Calculated properties

TiTa6V12WS38 (P3), (0001) facet by the study of adsorption in HSE06 (starting from r2SCAN's structures) => carbon adsorption energy calculated with the HSE06 hybrid functional 3.72 eV, CH3 adsorption energy (HSE06) -0.38 eV, HSE06 adsorption energy of C relative to that of CH3 4.10 eV
RuIr3Zn12 (P-6m2), (0001) facet by the study of adsorption in HSE06 (starting from r2SCAN's structures) => carbon adsorption energy calculated with the HSE06 hybrid functional 3.82 eV